With r2SCAN+rVV10, we obtain for CsNiPaTe3 in P21/m a Fermi-level DOS including spin-orbit effects of 0.51 per eV per atom.
With r2SCAN+rVV10, we obtain for CsYInTe3 in P21/m a Fermi-level DOS including spin-orbit effects of 0.34 per eV per atom.
Calculations on NiAu2Zn in P4mm, No. 99 with r²SCAN yield a Fermi-level DOS including spin-orbit effects of 0.43 per eV per atom.
With r2SCAN+rVV10, we obtain for AgAuTe2S2 in P2/c, No. 13 a Fermi-level DOS including spin-orbit effects of 0.03 per eV per atom.
With r²SCAN, we obtain for Li3Sn2 in P2_1/m, No. 11 a Fermi-level DOS including spin-orbit effects of 0.17 per eV per atom.
Calculations on Ti8CuBi2 in C2/m, No. 12 with r²SCAN yield a Fermi-level DOS including spin-orbit effects of 0.69 per eV per atom.
Calculations on Ca2Pt3Al5 in Cmc21 with r²SCAN yield a Fermi-level DOS including spin-orbit effects of 0.44 per eV per atom and an atomization energy per atom with SOC of 4.67 eV/atom.
Calculations on BaAg3Sb2 in P-3m1, No. 164 with r2SCAN+rVV10 yield a Fermi-level DOS including spin-orbit effects of 0.48 per eV per atom.
With r²SCAN, we obtain for TaCoIrCu in F-43m, No. 216 a Fermi-level DOS including spin-orbit effects of 0.40 per eV per atom and an atomization energy per atom with SOC of 5.87 eV/atom.
With r²SCAN, we obtain for Mn3Pt4Au in Pmmm a Fermi-level DOS including spin-orbit effects of 0.25 per eV per atom.
Calculations on KTlBi in C2/m, No. 12 with r2SCAN+rVV10 yield a Fermi-level DOS including spin-orbit effects of 0.36 per eV per atom.
Calculations on Ce5NiPb3 in P6_3/mcm, No. 193 with r²SCAN yield a Fermi-level DOS including spin-orbit effects of 0.84 per eV per atom.